Simulation summary

HSE06 run on Cd2HgZnS4 (space group Amm2) (remark: doubtful: it includes the strain energy of another functional's geometry) finished: ΔH_mix relative to Cd3ZnS4 (Amm2) and Hg3ZnS4 (Amm2) = 0.850 meV per atom